Computed values

## Lu3NTe3 (space group No. 189)
DFT (PBE) results
heat of formation: -1.28 eV atom⁻¹

## Y2Sc5InN8 (space group No. 21)
DFT (PBEsol) results
m_e*: 0.23 m0

## Al3BN4 (space group No. 156)
DFT (PBE) results
cell volume per atom: 9.5 A^3/atom

## TaP (space group No. 189)
PET-OMat-S (machine-learned potential) results
Hill-averaged shear modulus G_H: 38.59 GPa
Hill-averaged Young's modulus: 107.2 GPa
C11: 186.5 GPa
C12: 155.7 GPa
C13: 123.2 GPa
C33: 275.4 GPa